Crystal, Space group, Theory, Remark, Result
amorphous SiO₂/HfO₂ gate stack with 75% Ba–25% Ag oxide dipole layer, -, DFT (r2SCAN), a learned potential made the glass, ΔV_th -1.36 V; additional thickness 2.83 Å; energy per cation relative to the crystalline oxide -1.15 eV
P6₃/mmc V₂GaC (0001)/Fm-3m TiN (100) interface, -, r2SCAN+rVV10, -, separation work 3.03 J/m²; shortest film–substrate distance 2.04 Å; contact potential difference 1.97 eV
R-3m RbDyO₂ (10-11)/I4/m Ga₂Te₅ (101), -, r2SCAN+rVV10 with HSE06 band edges, 4f levels left out, valence band discontinuity ΔE_v (positive if higher in the film) -1.78 eV; conduction band discontinuity ΔE_c (positive if higher in the film) 1.77 eV
P6₃/mmc Zr₃Al₃C₅ (0001)/Pm-3m HfRu (111) interface, -, r2SCAN+rVV10, -, separation work 3.36 J/m²; shortest film–substrate distance 1.92 Å; contact potential difference 0.561 eV
Cd₂SeTe (001) covered by Pt₂Si, -, r2SCAN with HSE06 band edges, this method failed a lab check: a barrier's change between two contacts on one III–V crystal; this method failed a lab check: a barrier's change between two nitrides or other such compounds on Si or Ge, n-SBH -0.0246 eV; p-SBH 1.12 eV
Fm-3m CaF₂ (111) contacted by R-3m Bi₃Se₄ (0001), -, r2SCAN+rVV10 with HSE06 band edges, this method failed a lab check: a barrier's change between two metals on one substrate, n-SBH 4.76 eV; p-SBH 4.73 eV
Dion–Jacobson layered perovskite Nb₂LaRbO₇, "P4/mmm, #123", DFT (r2SCAN), -, bulk modulus K 84 GPa
CdBr2 on HfSe2, -, r2SCAN+rVV10 with HSE06 band edges, -, conduction band discontinuity ΔE_c (positive if higher in the top layer) 1.24 eV
Cu₃Au (111)/LiGaO₂ (010) stack, -, r2SCAN+rVV10 with HSE06 band edges, -, n-SBH 2.00 eV
La on Ga2AsSb(001), -, r2SCAN with HSE06 band edges, this method failed a lab check: a barrier's change between two contacts on one III–V crystal; this method failed a lab check: a barrier's change between two nitrides or other such compounds on Si or Ge, n-SBH -0.211 eV; p-SBH 0.623 eV
"Pca21 Bi2MoO6(100) on P63mc ZnO(11-20), fit 2", -, r2SCAN+rVV10 with HSE06 band edges, -, valence band discontinuity ΔE_v (positive if higher in the film) -0.178 eV; conduction band discontinuity ΔE_c (positive if higher in the film) 0.346 eV
I-42d ZnSnP₂ (110)/Pm-3m BaSnO₃ (110), -, r2SCAN+rVV10 with HSE06 band edges, -, valence band discontinuity ΔE_v (positive if higher in the film) 2.59 eV; conduction band discontinuity ΔE_c (positive if higher in the film) 1.72 eV